| Formula | Symmetry | System | Theory | Remark | V/N [A^3/atom] |
|---|---|---|---|---|---|
| Pb4C3Ge | Amm2 | -1% biaxial strain in the (010) plane | r2SCAN | - | 21.7 |
| BaNi2PAs | I4mm | - | PBEsol | - | 18.7 |
| Ga2PAs | Pm | -1.2% (010) biaxial strain | LDA | - | 20.5 |
| Ge2SSe | Pmn21 | - | LDA | doubtful: it relaxed to a cell whose proportions differ from the given one's by over 8% | 20.9 |
| Ti3B2Si | P63/mmc | - | PBE | - | 13.2 |
| AlBi2FeO6 | R3 | - | PBE | - | 12.3 |
| LaCoP | P213 | - | PBE | - | 18.8 |
| GeSi2 | P3m1 | uniaxially strained by -3% along [0001] | PET-OMat-S (machine-learned potential) | - | 21.0 |